1. Ba-Ir-Rh-Ga compound Ba2Ir3RhGa10 [Cm]: HSE ΔH_f -0.62 eV per atom
2. Zr2N2Te [P63/mmc]: GGA-PBEsol elastic stiffness c33 212.3 GPa, elastic stiffness c44 78.07 GPa, ν_VRH 0.301, longitudinal sound speed in the polycrystalline material 5.770 km s⁻¹, shear sound speed (polycrystalline) 3.080 km s⁻¹, Debye temperature (elastic) 403.9 K
3. barium indium arsenide (Ba3In2As4) [C2/m]: GGA-PBEsol Debye temperature (elastic) 181.5 K
4. chromium gallium carbide (Cr3GaC2) [P63/mmc], chromium-site antimony (6-fold site), site fraction 1/24: r²SCAN (remark: doubtful) substitutional energy 5.82 eV